{"compound": "orthorhombic Na5Bi2", "space_group": "Ibam, No. 72", "method": "r2SCAN meta-GGA", "remark": "the magnetic order is undecided", "highest magnetic moment on any atom [μB]": 0.14, "magnetic polarization J [T]": 0.00, "absolute value of the spin polarization at E_F [%]": 0.00, "ferromagnetic stabilization energy relative to the lowest competing magnetic order [meV per magnetic atom]": -3}